First-principles data

PBE predicts that TaNbCN (space group Cm) (Cm order with 75% unlike pairs) has a lattice parameter a of 7.741 angstrom, a length of lattice vector b of 3.007 angstrom, a c of 5.203 angstrom, a density of 11.07 g/cm^3 and a mean distance to the closest neighbouring atom of 2.232 angstrom. PBE+D3(BJ) gives Mo$_{2}$Se$_{8}$TaW (space group P$\bar{6}$m2, #187) ((0001) biaxial strain, ε = -1.6%) a lattice parameter a of 3.264 angstrom, a c of 25.54 angstrom, a density of 8.374 g/cm^3, a mean distance to the closest neighbouring atom of 2.537 angstrom, a shortest Mo–neighbor distance in the first coordination shell of 2.524 angstrom and a d$_{max}$ from Mo to its first coordination shell of 2.525 angstrom.